According to DFT-r2SCAN, Ge diffusion along the coincident-site Cu(111)/TaN(0001) heterointerface (N-terminated, WC-type TaN) (4:3 heterointerface supercell, azimuthal angle 30°, misfit strain of -0.6% and -0.6% accommodated in TaN) (remark: this method missed its lab check; an idealized interface) has an E<sub>m</sub>(Ge_Cu–V_Cu) along [-101] of 0.98 eV and an E<sub>m</sub>(Ge_Cu–V_Cu) along [1-21] of 0.98 eV.